DFT results

formula	case	method	remark	reaction energy (from the separated reactants to the adsorbed products) [eV]
bare Cu(111)	reaction Co(CO)3(NO) → Co(CO)2(NO)* + CO*, 0.88 nm² cell	rev-vdW-DF2//r2SCAN+rVV10	not checked against measurements	-1.15